DFT results

1. MnZnTe2 in P-6m2, no. 187: DFT (PBEsol) lattice constant a 4.636 Å, lattice constant c 6.019 Å, density 5.565 g/cm³, mean distance to the nearest neighbour 2.677 Å
2. ordered Sn0.25Si0.25Ge0.5 in P31m, no. 157, (0001) in-plane biaxial strain of +1.5%: DFT (PBEsol) lattice constant a 7.223 Å, lattice constant c 6.753 Å, density 4.769 g/cm³, mean distance to the nearest neighbour 2.469 Å, shortest distance from Si to its first shell of neighbours 2.411 Å, longest distance from Si to its first shell of neighbours 2.565 Å
3. ordered In0.5Al0.5Sb in P3m1, no. 156, [11-20]–[0001] shear strain: +5.4%: PET-OMat-S (machine-learned potential) lowest optical phonon at the zone centre (negative if imaginary) 37.05 cm⁻¹
4. gamma-TeO2, (100) biaxial strain, ε∥ = +2%, ε⊥ = 0: DFT (PBE) theoretical band gap 2.87 eV; vs experiment: unstrained TeO2 (α, P41212): optical gap 3.75 eV